First-principles data

| crystal | space group | functional | result |
|---|---|---|---|
| Hf4C2TeS | P-6m2 | DFT-r2SCAN | Te 5p electron count per atom (filled states) 4.3; tellurium 5p band centre (filled states only, Fermi level at zero) -4.59 eV; S 3p electron count per atom (filled states) 4.6; sulfur 3p band centre (filled states only, Fermi level at zero) -5.59 eV |
| C15H12Br2O | Cc | r2SCAN+rVV10 | C 2p electron count per atom (filled states) 2.8; DOS-weighted average of E − E_VBM over occupied C 2p states -4.21 eV; H 1s electron count per atom (filled states) 0.7; DOS-weighted average of E − E_VBM over occupied H 1s states -5.15 eV; O 2p electron count per atom (filled states) 4.6; DOS-weighted average of E − E_VBM over occupied O 2p states -3.12 eV |
| C11H13NO3S | P-1 | r2SCAN+rVV10 | N 2p electron count per atom (filled states) 3.7; DOS-weighted average of E − E_VBM over occupied N 2p states -5.97 eV; S 3p electron count per atom (filled states) 4.3; DOS-weighted average of E − E_VBM over occupied S 3p states -1.06 eV |
| In7AlP8 | F-43m | r2SCAN+rVV10 | In 5s electron count per atom (filled states) 1.0; DOS-weighted average of E − E_VBM over occupied In 5s states -6.02 eV; In 5p electron count per atom (filled states) 1.7; Al 3p electron count per atom (filled states) 1.7; P 3p electron count per atom (filled states) 3.9; DOS-weighted average of E − E_VBM over occupied P 3p states -2.57 eV |
| YMgPd4Ga2 | P4/mmm | DFT-r2SCAN | Ga 4p electron count per atom (filled states) 2.4; gallium 4p band centre (filled states only, Fermi level at zero) -3.11 eV |
| InIBr4 | C2/c | r2SCAN+rVV10 | In 5s electron count per atom (filled states) 0.9; DOS-weighted average of E − E_VBM over occupied In 5s states -6.19 eV; In 5p electron count per atom (filled states) 1.5; I 5p electron count per atom (filled states) 4.8; DOS-weighted average of E − E_VBM over occupied I 5p states -1.24 eV; Br 4p electron count per atom (filled states) 5.3 |
| SrLaPd2As2 | P-3m1 | DFT-r2SCAN | La 5d electron count per atom (filled states) 1.9; La 4f electron count per atom (filled states) 0.2; lanthanum 4f band centre (filled states only, Fermi level at zero) -1.68 eV; Pd 4d electron count per atom (filled states) 9.4; palladium 4d band centre (filled states only, Fermi level at zero) -2.93 eV; As 4s electron count per atom (filled states) 1.6 |
| Li2MnOF3 | P41 | r2SCAN+U | Mn 3d electron count per atom (filled states) 4.9; DOS-weighted average of E − E_VBM over occupied Mn 3d states -3.26 eV; O 2p electron count per atom (filled states) 5.1; DOS-weighted average of E − E_VBM over occupied O 2p states -2.43 eV; F 2p electron count per atom (filled states) 5.8; DOS-weighted average of E − E_VBM over occupied F 2p states -4.16 eV |
| GdBi3O4Cl4 | Pmm2 | r2SCAN+rVV10 | Bi 6p electron count per atom (filled states) 1.3; DOS-weighted average of E − E_VBM over occupied Bi 6p states -3.32 eV; O 2p electron count per atom (filled states) 4.9; DOS-weighted average of E − E_VBM over occupied O 2p states -2.37 eV; Cl 3p electron count per atom (filled states) 5.5; DOS-weighted average of E − E_VBM over occupied Cl 3p states -1.69 eV |
| Cs4AuICl2 | I4/mmm | r2SCAN+rVV10 | Cs 5p electron count per atom (filled states) 6.0; DOS-weighted average of E − E_VBM over occupied Cs 5p states -7.47 eV; Au 5d electron count per atom (filled states) 10; DOS-weighted average of E − E_VBM over occupied Au 5d states -1.36 eV; I 5p electron count per atom (filled states) 5.7; DOS-weighted average of E − E_VBM over occupied I 5p states -1.28 eV |
| C21H15N3O | P-1 | r2SCAN+rVV10 | N 2p electron count per atom (filled states) 3.5; DOS-weighted average of E − E_VBM over occupied N 2p states -4.60 eV |
| C4HClN2S2 | P21/c | r2SCAN+rVV10 | C 2p electron count per atom (filled states) 2.5; DOS-weighted average of E − E_VBM over occupied C 2p states -5.86 eV; H 1s electron count per atom (filled states) 0.6; DOS-weighted average of E − E_VBM over occupied H 1s states -6.81 eV; N 2p electron count per atom (filled states) 3.5; DOS-weighted average of E − E_VBM over occupied N 2p states -4.19 eV |
| Hf3Zr3ZnBi2 | P-62m | DFT-r2SCAN | Hf 5d electron count per atom (filled states) 3.2; hafnium 5d band centre (filled states only, Fermi level at zero) -1.55 eV; Zr 4d electron count per atom (filled states) 3.2; zirconium 4d band centre (filled states only, Fermi level at zero) -1.58 eV; Zn 3d electron count per atom (filled states) 9.9; zinc 3d band centre (filled states only, Fermi level at zero) -7.25 eV |
| Ni6RhGe | C2/m | DFT-r2SCAN | Ge 4p electron count per atom (filled states) 3.2; germanium 4p band centre (filled states only, Fermi level at zero) -4.96 eV |
| Ni2ZnGa2 | P4/mbm | DFT-r2SCAN | Ga 4p electron count per atom (filled states) 2.6; gallium 4p band centre (filled states only, Fermi level at zero) -4.34 eV |
| Ta3GeB | Cmcm | DFT-r2SCAN | Ta 5d electron count per atom (filled states) 4.0; tantalum 5d band centre (filled states only, Fermi level at zero) -2.90 eV; Ge 4s electron count per atom (filled states) 1.3; germanium 4s band centre (filled states only, Fermi level at zero) -9.96 eV; Ge 4p electron count per atom (filled states) 3.0; germanium 4p band centre (filled states only, Fermi level at zero) -3.98 eV |